Within r2SCAN+U, Sr3CoRu2O9 [P-3m1, #164] is found to have a gap slope with pressure of -14.5 meV/GPa, a computed gap slope with log volume of 2.32 eV, a computed least direct gap slope with log volume of 1.30 eV, a log moment slope with log volume of 0.21 and a hydrostatic bulk modulus of 160 GPa. C24H31BN9Tl [R3m, #160] was studied in r2SCAN+rVV10 shifted to the HSE06 gap, where its refractive index at long wavelengths equals 1.70, its electronic permittivity equals 2.89, its refractive index at 589 nm equals 1.73, its birefringence at long wavelengths equals 0.007, its birefringence at 589 nm equals 0.004 and its Abbe number equals 33. In2Ti2O7 [C2/m, #12] was studied in DFT (r2SCAN), where its elastic constant (C46) equals 7.4 GPa. Within DFT (r2SCAN), InRu2O6 [P-3m1, #164] is found to have a volume of 12.1 Å³/atom. CaLaFeO4 [I4mm] was studied in r2SCAN+U, where its energy above hull equals 61 meV/atom and its density equals 5.43 g/cm³. Within r2SCAN+U, CaLaMnNbO6 [Pc, #7] is found to have a shear modulus of 65.4 GPa, a Young's modulus of 171 GPa, a Poisson ratio of 0.31, a density of 5.48 g/cm³, a hydrostatic bulk modulus of 150 GPa and a universal anisotropy index of 0.13. Ba2Au2Zn3 [C2/m] was studied in DFT (r2SCAN), where its absorption of a small sphere in water (400 to 700 nm) equals 20 μm²/μm³ and its absorption of a small sphere in water (700 to 1350 nm) equals 5.7 μm²/μm³. Within DFT (r2SCAN), La2RhIrB2N2 [P-4m2, #115] is found to have an elastic constant (C11) of 255 GPa, an elastic constant (C12) of 145 GPa, an elastic constant (C13) of 136 GPa, an elastic constant (C33) of 315 GPa, an elastic constant (C44) of 72.3 GPa and an elastic constant (C66) of 118 GPa. SrInAlTe4 [P4/nbm] was studied in r2SCAN+rVV10, where its electron mass (in the ab plane) equals 0.36 m_e and its electron mass (along c) equals 0.15 m_e. MgPdP [P-62m, #189] was studied in DFT (r2SCAN), where its formation energy equals -0.66 eV/atom. Mg6Bi3Sb [Cmc21] was studied in hybrid DFT (HSE06), where its computed least direct gap equals 0.81 eV, its computed band gap with spin-orbit coupling equals 0.33 eV and its computed least direct gap with spin-orbit coupling equals 0.33 eV. KNa2CuBr4 [Cmcm, #63] was studied in r2SCAN+rVV10, where its field gradient Vzz (K) equals 0.141 ×10²¹ V/m², its field gradient's asymmetry (K) equals 0.27, its quadrupole coupling size (K) equals 0.206 MHz, its highest NQR line (K) equals 0.104 MHz, its field gradient Vzz (Na) equals 0.36 ×10²¹ V/m² and its field gradient's asymmetry (Na) equals 0.14.